| compound | symmetry | functional | result |
|---|---|---|---|
| Mg₆Ge₂Si | Immm | r²SCAN | field gradient Vzz (Ge) -0.127 ×10²¹ V/m²; field gradient's asymmetry (Ge) 0.04; quadrupole coupling size (Ge) 0.603 MHz; highest NQR line (Ge) 0.101 MHz; field gradient Vzz (Si) 0.092 ×10²¹ V/m²; field gradient's asymmetry (Si) 0.02 |
| Y₅Ir₂Ga | I4/mcm | r²SCAN | field gradient Vzz (Ga) 0.25 ×10²¹ V/m²; field gradient's asymmetry (Ga) 0.00; quadrupole coupling size (Ga) 1.02 MHz; highest NQR line (Ga) 0.510 MHz |